We ran DFT-r2SCAN on the 14 O atoms (those within 4 Å of the defect) at interstitial H (charge -1; as H on metal; nearest metals Zn at 1.7 Å, In at 1.9 Å, Zn at 2.6 Å, In at 3.2 Å and In at 3.3 Å) in a-In–Ga–Zn–O with cation ratio In:Ga:Zn = 5:1:3 (remark: not checked against measurements; a learned potential made the glass; usually not the lowest form at this charge; includes a lasting rearrangement of the glass; without the cell's charged background, about 0.2 eV higher per unit of positive charge) and found that its mean initial-state ΔEB(O 1s) relative to the same atoms with no defect is -0.10 eV.

When the 12 O atoms (those within 4 Å of the defect) at an O vacancy (charge +2; the missing O was bonded to 1 In and 3 Zn; nearest metals Zn at 2.0 Å, Zn at 2.2 Å, Zn at 2.5 Å, In at 2.6 Å and In at 3.3 Å) in a-In-Zn-O (cation ratio In:Zn = 1:5) is calculated with DFT-r2SCAN (remark: not checked against measurements; a learned potential made the glass; without the cell's charged background, about 0.2 eV higher per unit of positive charge), the mean initial-state ΔEB(O 1s) relative to the same atoms with no defect is 0.32 eV.

When the 13 non-hydroxyl O atoms (those within 4 Å of the defect) at interstitial H (charge +1; as a hydroxyl; nearest metals Ga at 2.4 Å, Zn at 2.5 Å, Ga at 3.1 Å, Ga at 3.2 Å and Ga at 3.3 Å) in a-In–Ga–Zn–O with cation ratio In:Ga:Zn = 1:4:1 is calculated with DFT-r2SCAN (remark: not checked against measurements; a learned potential made the glass; includes a lasting rearrangement of the glass; without the cell's charged background, about 0.2 eV higher per unit of positive charge), the mean initial-state ΔEB(O 1s) relative to the same atoms with no defect is 0.12 eV.

We ran DFT-r2SCAN on the 12 O atoms (those within 4 Å of the defect) at interstitial H (charge -1; as H on metal; nearest metals In at 1.8 Å, In at 2.0 Å, Ga at 2.4 Å, Ga at 3.3 Å and Ga at 3.6 Å) in amorphous In-Ga oxide (In:Ga = 2:1) (remark: not checked against measurements; a learned potential made the glass; usually not the lowest form at this charge; without the cell's charged background, about 0.2 eV higher per unit of positive charge) and found that its mean initial-state ΔEB(O 1s) relative to the same atoms with no defect is -0.05 eV.

When the 11 O atoms (those within 4 Å of the defect) at an O vacancy holding one H (charge +1; as H on metal; the missing O was bonded to 1 In and 2 Ga; nearest metals Ga at 1.6 Å, Ga at 2.8 Å, In at 2.8 Å, In at 2.9 Å and Zn at 3.2 Å) in a-In–Ga–Zn–O with cation ratio In:Ga:Zn = 1:2:1 is calculated with DFT-r2SCAN (remark: not checked against measurements; a learned potential made the glass; without the cell's charged background, about 0.2 eV higher per unit of positive charge), the mean initial-state ΔEB(O 1s) relative to the same atoms with no defect is 0.06 eV.

We ran DFT-r2SCAN on the 14 O atoms (those within 4 Å of the defect) at an O vacancy (charge 0; the missing O was bonded to 3 In; nearest metals In at 1.9 Å, In at 2.0 Å, In at 2.6 Å, Ga at 2.7 Å and Ga at 3.2 Å) in a-In–Ga–Zn–O with cation ratio In:Ga:Zn = 2:1:3 (remark: not checked against measurements; a learned potential made the glass) and found that its mean initial-state ΔEB(O 1s) relative to the same atoms with no defect is 0.03 eV.

We ran DFT-r2SCAN on the 13 non-hydroxyl O atoms (those within 4 Å of the defect) at interstitial H (charge -1; as a hydroxyl; nearest metals Ga at 2.5 Å, In at 2.6 Å, Zn at 2.6 Å, Zn at 3.0 Å and In at 3.1 Å) in a-In–Ga–Zn–O with cation ratio In:Ga:Zn = 3:2:1 (remark: not checked against measurements; a learned potential made the glass; it may ionize in a larger cell; metals trap two of the electrons, and in HSE06 such forms are almost never as stable as charge +1; includes a lasting rearrangement of the glass; without the cell's charged background, about 0.2 eV higher per unit of positive charge) and found that its mean initial-state ΔEB(O 1s) relative to the same atoms with no defect is 0.00 eV.